## zinc-blende gallium arsenide (F-43m), substitutional Sn impurity at the As site, q = +1, S = 2/2, without phonon–carrier scattering, n_def = 1×10²⁰ cm⁻³
PBEsol (partly with r2SCAN force constants) + T-matrix and Boltzmann transport results
remark: the same calculation in r2SCAN missed its lab check on dopants that give free carriers; the defect's scattering is probably a little low; leaves out scattering by the defect's spin or reorientation; rough, as its electronic state depends on the k-points
κ_lat at room temperature with the defect modeled as a pure force-constant perturbation: 23.5 W/mK

## bare GaN(10-10) surface, ordered monolayer of the thiol C6H5F9S (R-SH → RS* + H*, R = 1H,1H,2H,2H-perfluorohexyl, H* on a surface anion), 3.04 molecules per square nanometre, with 1 in the computational cell
rev-vdW-DF2 results
number of gauche dihedrals in the tail chains: 0 per cell
mean count of surface attachment bonds: 1 per molecule
distance from the adsorbed molecule's S to the surface Ga it is bonded to: 2.25 Å